DFT results

* V3Te4Se2 (Cm): r2SCAN+D3(BJ) mean Te–neighbor distance (3 nearest neighbors) 2.675 Å, mean Se–neighbor distance (3 nearest neighbors) 2.492 Å
* Y₂NiZnO₆ (R3̄), point defect Al_Zn, substitution level 1/4: r2SCAN length of lattice vector a 5.405 Å, lattice parameter c 12.55 Å, mean dopant-site bond length (CN = 6) 1.909 Å, relative change in volume per atom -0.997 %
* YRhAl₅ (P4/mmm), neutral point defect Y_Al (11-fold site), supercell size: 56 atoms: r2SCAN (remark: doubtful) mean density of states in a window of roughly ±0.4 eV centred on EF 0.255 states/eV per atom
* AgCu₃Zn₄ (P4/mmm), neutral point defect Ag_Cu (site 2 of 3), supercell size: 32 atoms: r2SCAN+SOC mean density of states in a window of roughly ±0.4 eV centred on EF 0.238 states/eV per atom